Computed values

With r2SCAN0, we obtain for TlSrScF6 (F-43m) a magnetization M of 0.00 μ_B/atom. With DFT (r2SCAN), we obtain for Y7Sc2P (R-3m) a magnetization M of 0.00 μ_B/atom. Calculations on Ba2Be3O5 (P321) with DFT (r2SCAN) yield a magnetization M of 0.00 μ_B/atom. Calculations on HgPt2S3 (P-3m1) with DFT (r2SCAN) yield a magnetization M of 0.00 μ_B/atom. Calculations on NiAs-type TiTe (P63/mmc) with DFT (r2SCAN) (remark: the magnetic order is undecided) yield a magnetization M of 0.06 μ_B/atom. With DFT (r2SCAN), we obtain for CuBO2 (R-3m) a magnetization M of 0.00 μ_B/atom. With r2SCAN+D4, we obtain for NbTe2 (P-3m1) a magnetization M of 0.00 μ_B/atom. Calculations on Tl2SCl6 (Fm-3m) with r2SCAN+rVV10 yield a magnetization M of 0.00 μ_B/atom.